Computed values

With DD-PBE0, we obtain for a neutral Nb vacancy in NbOCl2Br (C2) (30-atom cell) (remark: doubtful) a computed widest gap in the density of states around EF of 2.322 eV.
With r²SCAN+SOC, we obtain for neutral rhodium on the tin site (Rh_Sn) in LaRhNiSnSb (P4/nmm, No. 129) (simulation box of 30 atoms) an average DOS within approximately ±0.4 eV of the Fermi level of 0.681 states/eV per atom.
Calculations on the (100) surface of TlHBr2 (I4/mcm) (11.0 Å film) with TASK yield an IP of 6.65 eV.
With LDA, we obtain for the (100) surface of Mg2C3 (C2/m) (9.3 Å film) (remark: doubtful: it includes the strain energy of another functional's geometry) a surface energy γ of 1.96 J/m^2.
Calculations on CdZn2S3(100) surface (Imm2, No. 44) (film thickness 7.7 Å) with HISS yield an electron affinity of 3.39 eV.
Calculations on In5NAs3Sb (R3m, No. 160) with HSEsol yield an average DOS within approximately ±0.4 eV of the Fermi level of 0.060 states/eV per atom.
With PBEsol, we obtain for Nb4MoGe3(101) surface (I4/mcm, No. 140) (film thickness 6.8 Å) a surface energy γ of 2.19 J/m^2.
With r2SCAN, we obtain for substitutional boron on the germanium site (B_Ge) in Sr3GeO5 (I4/mcm, No. 140) (1-in-4 replacement) a computed widest gap in the density of states around EF of 3.917 eV and a computed HOMO-LUMO energy gap ΔEHL of 0.000 eV.
With r2SCAN, we obtain for Li2CaMgCl6 (R3) a computed widest gap in the density of states around EF of 6.476 eV and a computed HOMO-LUMO energy gap ΔEHL of 6.476 eV.
Calculations on neutral magnesium on the tin site (Mg_Sn) (site 1 of 2) in CsRbMgSn (Amm2, No. 38) (simulation box of 32 atoms) with HSE06 yield a total spin magnetic moment of the cell of 2 μ_B and a maximum spin magnetic moment on a single atom of 0.172 μ_B.
With r2SCAN, we obtain for Ba2CuWO6 (I4/mmm, No. 139) a maximum spin magnetic moment on a single atom of 0.711 μ_B.
With PBEsol, we obtain for FeNi5 (Amm2, No. 38) a lattice parameter a of 4.013 Å, a unit-cell parameter b of 2.458 Å and a lattice constant c of 12.80 Å.